Computed values

COS on α-cristobalite SiO2(101) with 4.9 single silanols per nm², molecular adsorption, coverage 0.61 nm⁻² by HSE06-D3//r2SCAN+rVV10 (remark: the same calculation in r2SCAN+rVV10 missed its lab check) → adsorption energy, defined as E(adsorbate/surface) − E(surface) − E(free adsorbate) -0.35 eV
bis(N,N'-diisopropylacetamidinato)magnesium adsorbed on hydroxylated α-Al2O3(0001), with 15.3 bridging OH per nm², molecular adsorption, coverage 0.73 nm⁻² by ωB97M-V//r2SCAN+rVV10 (remark: not checked against measurements) → adsorption energy, defined as E(adsorbate/surface) − E(surface) − E(free adsorbate) -1.86 eV
MoO2Cl on Mo(111) by optB88-vdW//rev-vdW-DF2 (remark: the same calculation in rev-vdW-DF2 missed its lab check) → energy of adsorption (negative = exothermic) -6.85 eV, reaction energy to form it from solid molybdenum and gaseous HCl, H2O and H2 -5.39 eV
PhSH adsorbed on Si(100)-(2×1), with one OH and one H on each dimer, and every OH on the same side of the row, molecular adsorption, coverage 0.85 nm⁻² by rev-vdW-DF2//r2SCAN+rVV10 (remark: not checked against measurements) → adsorption energy, defined as E(adsorbate/surface) − E(surface) − E(free adsorbate) -0.62 eV
RuO4/fluorinated m-HfO2(-111) (18.3 F nm⁻²), molecular adsorption, coverage 0.76 nm⁻² by RPA+rSE@PBEsol//r2SCAN+rVV10 (remark: not checked against measurements; the surface is metastable, as it has a lower form; a bond of the surface opens) → adsorption energy, defined as E(adsorbate/surface) − E(surface) − E(free adsorbate) -0.67 eV
HCl on Ru(0001) with one hcp-hollow O per four surface Ru atoms in a (2×2) arrangement, molecular adsorption, coverage 0.99 nm⁻² by vdW-DF2 (remark: not checked against measurements; at best metastable, as a reacted form is lower in r2SCAN+rVV10) → adsorption energy, defined as E(adsorbate/surface) − E(surface) − E(free adsorbate) -0.40 eV
pyridine adsorbed on amorphous Si3N4 with 4.3 NH2 and 4.3 NH per nm², molecular adsorption, coverage 0.86 nm⁻² by rev-vdW-DF2//r2SCAN+rVV10 (remark: not checked against measurements; one small patch, and a learned potential made the glass; the surface is metastable, as it has a lower form) → adsorption energy, defined as E(adsorbate/surface) − E(surface) − E(free adsorbate) -0.65 eV
SiMe3(NMe2) adsorbed on hydroxylated anatase TiO2(001), with 4.7 terminal OH per nm², molecular adsorption, coverage 0.78 nm⁻² by RPA+rSE@PBEsol//r2SCAN+rVV10 (remark: not checked against measurements; the real surface's reconstruction is left out; at best metastable, as a reacted form is lower in r2SCAN+rVV10) → adsorption energy, defined as E(adsorbate/surface) − E(surface) − E(free adsorbate) -1.09 eV